Simulation summary

- CoSi (P213), free-standing 0.55 nm diameter [110] nanowire, 14 atoms per repeat, as Co7Si7: RPBE on rescaled r2SCAN geometries (remark: this method missed its lab check on elements' work functions; partly reconstructed from the ideal cut) work function Φ 4.43 eV
- monoclinic Ga2O3, Mg-for-Ga substitution, on the 4i site with 6 O neighbours at a mean 2.00 Å: DD-RSH-CAM r_min(Mg–O), charge state q = +1 1.96 Å, off-center displacement of Mg (charge state +1) 0.25 Å, r_min(Mg–O), charge state q = 0 1.98 Å, off-center displacement of Mg (charge state 0) 0.12 Å, r_min(Mg–O), charge state q = -1 2.00 Å, off-center displacement of Mg (charge state -1) 0.01 Å
- alpha-Co, migration of the Sn_Co–V_Co pair, path: the lowest for long-range travel: RPBE diffusion barrier 1.12 eV
- trivalent Si center back-bonded to two N atoms and one O atom near the Si(001)/Si4O5N2 interface, 4.1 Å into the amorphous Si4O5N2 from interface 1, total charge 0, reaction: Si-H + H2O → Si-OH + H2: r2SCAN+rVV10 (remark: one path at one site in one model; an end point may not be fully relaxed; not checked against measurements) energy change of the reaction (products minus reactants) -1.91 eV
- Gd:ZrO2 in the antipolar Pbca phase, 6.25 cation% Gd, with compensating V_O on 1.56% of O sites, clamped to the polar phase's (111) plane at +3% biaxial strain, in its own lowest orientation, one quasi-random Zr30Gd2O63 cell: HSE06 on r2SCAN+rVV10 geometries (remark: not checked against measurements) energy with respect to the monoclinic-phase film 38.1 meV per formula unit
- anatase TiO2 with 1 Dy for Ti and 1 interstitial H in 8 formula units, lowest arrangement found, stress-free, space group P1, the ideal anatase cell's axes a ≤ b: PBEsol (remark: not checked against measurements; includes local shifts around the defects) avg. Ti polar shift ∥ a 0.014 Å, average polar shift of Ti in the b direction 0.041 Å, average polar displacement of Ti along c 0.039 Å
- monoclinic HfO2, W interstitial defect, charge +3, spin 1/2, about C1 symmetry, nucleus: O with 1 W at 2.05 Å and 3 Hf at 2.17 to 2.19 Å, 2.05 Å from the atom with the most spin: HSE06 smallest-magnitude principal value of the ¹⁷O hyperfine tensor 3.94 MHz, principal component of A(¹⁷O) with the second-largest magnitude 8.44 MHz, ¹⁷O principal hyperfine coupling constant (largest in magnitude) -16.8 MHz, core-polarization contribution to the ¹⁷O isotropic hyperfine coupling constant 3.75 MHz
- amorphous SiO2 after drying, with exposed, strained Si and a free OH coverage of 1.4 per nm², reaction PH2(tBu) → PH(tBu)* + H* (opening one of the surface's Si-O bonds; PH2(tBu) = (tert-butyl)phosphine), 1.45 nm² cell: HSE06-D3(BJ)//r2SCAN+rVV10 (remark: not checked against measurements; one patch of a glass that a learned potential made; the slab has a lower form) reaction energy to the adsorbed products, relative to the separated reactants -1.01 eV